Simulation summary

PdPtZn2 (space group P4/mmm) by r²SCAN -> L* 80, CIE a* 0.00, CIELAB b* (+ yellow, − blue) 7, colour coordinate C* (CIELAB) 7
Cu₂InAlSeS₃ (space group #1) by r2SCAN shifted to the HSE06 gap -> calculated energy difference ΔE (absorption onset minus band gap) 0.08 eV, direct absorption edge (α = 10 μm⁻¹) 2.97 eV, direct optical absorption coefficient α at λ = 589 nm 3.1 per μm, ideal solar cell efficiency η (thickness L = 0.5 μm, direct absorption) 22.9 %
BaHfOS₂ (space group #123) by r²SCAN -> calculated smallest direct gap including spin–orbit coupling (SOC) 1.55 eV
SrRhCuGe₂ (space group #119) by r²SCAN -> real part of the relative permittivity at 633 nm -1.6, imaginary part of the dielectric function at 633 nm 5.6
Sc₅IrAu₂ (space group #55) by r²SCAN -> calculated energy gap including spin-orbit interaction 0.00 eV
HfRh₄Zn₂Ge (space group #123) by r²SCAN -> elastic stiffness C11 307 GPa, elastic stiffness C12 137 GPa, elastic stiffness C13 181 GPa, elastic stiffness C33 252 GPa, elastic stiffness C44 93.1 GPa, elastic stiffness C66 110 GPa
ScBe5 (space group P6/mmm) by r²SCAN -> L* 73, CIE a* 2, CIELAB b* (+ yellow, − blue) 3, colour coordinate C* (CIELAB) 4
MgZr₁₂Al₃ (space group #123) by r²SCAN -> number of electrons in occupied 4d states per Zr atom 3.2, normalized first moment of the occupied Zr 4d projected density of states about E_F -1.43 eV, number of electrons in occupied 3p states per Al atom 2.4, normalized first moment of the occupied Al 3p projected density of states about E_F -2.23 eV